When Cd₄SSeTe₂ (space group R3m) (ε_biax = -1% in the (0001) plane) is calculated with HSE06, the lowest optical phonon frequency at Γ (imaginary shown as negative) is 25.31 cm^-1.

When 3R-TaS₂ (space group R3m) (ε_biax = -1% in the (0001) plane) is calculated with rev-vdW-DF2, the lowest optical phonon frequency at Γ (imaginary shown as negative) is 231.3 cm^-1.

When HfTiSi (space group P4/nmm) (+0.8% uniaxial strain along [110]) is calculated with MACE-MPA-0 (machine-learned potential), the lowest optical phonon frequency at Γ (imaginary shown as negative) is 94.98 cm^-1.

We ran PBEsol on Mg5ZnO6 (space group P4/mmm) and found that its lowest optical phonon frequency at Γ (imaginary shown as negative) is 120.8 cm^-1, its average lattice thermal conductivity at 300 K is 20.46 W m-1 K-1, its κ_L perpendicular to c at 300 K is 23.77 W m-1 K-1, its c-axis lattice thermal conductivity at 300 K is 13.83 W m-1 K-1 and its average lattice thermal conductivity of the isotopically pure crystal at 300 K is 21.46 W m-1 K-1.

We ran PBEsol on Ta3Fe (space group P4/mmm) and found that its lowest optical phonon frequency at Γ (imaginary shown as negative) is 106.0 cm^-1.

When CsKRb₂Mg₄P₄ (space group I4mm) (ε_biax = -1% in the (100) plane) is calculated with PBEsol, the lowest optical phonon frequency at Γ (imaginary shown as negative) is 63.56 cm^-1, the one-third of the trace of the high-frequency dielectric tensor is 6.400 and the directionally averaged long-wavelength refractive index is 2.530.

We ran r2SCAN on Cs₂SnCl₃I (space group I4mm) (remark: doubtful) and found that its lowest optical phonon frequency at Γ (imaginary shown as negative) is -55.59 cm^-1.

When SnSi₄Ge₂C (space group Cm) (ε_biax = -3% in the (001) plane) is calculated with PET-OMat-S (machine-learned potential), the lowest optical phonon frequency at Γ (imaginary shown as negative) is 47.97 cm^-1.

When K2MgZrS4 (space group P2/m) is calculated with HSE06, the lowest optical phonon frequency at Γ (imaginary shown as negative) is 78.22 cm^-1.

We ran r2SCAN on Cu₂ZnGeSeSTe₂ (space group Cm) and found that its lowest optical phonon frequency at Γ (imaginary shown as negative) is 57.72 cm^-1.

When CaIrB (space group P-6m2) is calculated with PBEsol, the lowest optical phonon frequency at Γ (imaginary shown as negative) is 133.0 cm^-1, the basal-plane resistivity due to electron-phonon scattering at 300 K is 9.922 μΩ-cm, the c-axis ρ_e-ph at 300 K is 39.49 μΩ-cm, the EPC constant λ is 0.301 and the electronic mean free path at T = 300 K is 12.43 nm.

We ran MACE-MPA-0 (machine-learned potential) on Li2Tl2STe3 (space group C2) (+1% biaxial strain in the (001) plane, other dimensions held) and found that its lowest optical phonon frequency at Γ (imaginary shown as negative) is 35.00 cm^-1.

We ran HSE06+D3 on GaBr₂ (space group C2/m) and found that its lowest optical phonon frequency at Γ (imaginary shown as negative) is 27.09 cm^-1.

When Cs₄Na₂Li₂TeSe₃ (space group Fmm2) (at 1.5 GPa) is calculated with PBEsol, the lowest optical phonon frequency at Γ (imaginary shown as negative) is 47.54 cm^-1.

We ran LDA on TaTi₂AlB (space group P4/mmm) and found that its lowest optical phonon frequency at Γ (imaginary shown as negative) is 146.2 cm^-1.

When SnSi2Ge2 (space group Cm) is calculated with PET-OMAD-S (machine-learned potential), the lowest optical phonon frequency at Γ (imaginary shown as negative) is 49.80 cm^-1.

We ran HSE06 on FeRh₂In (space group P4/mmm) (uniaxially strained by -1.5% along [100]) and found that its lowest optical phonon frequency at Γ (imaginary shown as negative) is 133.3 cm^-1.

We ran MACE-MPA-0 (machine-learned potential) on Sn2C3 (space group I-4m2) and found that its lowest optical phonon frequency at Γ (imaginary shown as negative) is -434.1 cm^-1.

When MgAt₂ (space group P4₂/nmc) is calculated with optB86b-vdW, the lowest optical phonon frequency at Γ (imaginary shown as negative) is 20.74 cm^-1.

When Ga2Si2O7 (space group Fd-3m) is calculated with PBEsol, the lowest optical phonon frequency at Γ (imaginary shown as negative) is -112.5 cm^-1, the one-third of the trace of the high-frequency dielectric tensor is 4.409, the directionally averaged long-wavelength refractive index is 2.100 and the extraordinary minus ordinary refractive index is 0.000.

When Ta₂ZrTiN₄ (space group Cmmm) is calculated with PET-MAD-S 1.6 (machine-learned potential), the lowest optical phonon frequency at Γ (imaginary shown as negative) is -182.0 cm^-1.

We ran r2SCAN on B2 CoSi ([001]–[110] shear strain: +4.5%) and found that its lowest optical phonon frequency at Γ (imaginary shown as negative) is 244.6 cm^-1.

When MgY₂Ag (space group Fm3̄m) is calculated with HSE06, the lowest optical phonon frequency at Γ (imaginary shown as negative) is 69.12 cm^-1.

We ran PBEsol on Rb₃SbTe₃ (space group R3m) and found that its lowest optical phonon frequency at Γ (imaginary shown as negative) is 34.58 cm^-1.